First-principles data

HSE06 (relaxed in HSE06) predicts that oxygen interstitial (O_i) in amorphous Ga-Zn oxide with Ga:Zn = 1:1 (site of a peroxide dumbbell at defect charge 0, one O lying 1.91 Å from Ga and 2.00 Å from Zn, its partner 1.89 Å from Ga and 2.32 Å from Zn, Fermi level at E_C, half of one O2 molecule as reference) (remark: a learned potential made the glass; not checked against measurements, and a related check on crystals missed; one site in one model; a lower form of another sort isn't counted) has a formation energy of the defect in the -1 charge state of 0.00 eV.

r²SCAN predicts that substitutional Cl at the O site in amorphous InGaZnO4 (site-averaged, E_F at the CBM, relative to ½Cl2 and ½O2) (remark: a learned potential made the glass; not checked against measurements) has a formation energy of the defect in the +1 charge state of 1.55 eV.

r2SCAN+rVV10//rev-vdW-DF2 predicts that ring-C5 adsorbed on Mo(321) (ring-C5: a ring of bare carbon atoms) (remark: the same calculation in rev-vdW-DF2 missed its lab check) has an E_f (vs. CH4(g), H2(g)) of 8.01 eV.

rev-vdW-DF2 predicts that C2H5 adsorbed on Al/Rh-terminated RhAl(110) (remark: this method missed its lab check) has an E_f (vs. CH4(g), H2(g)) of 1.27 eV.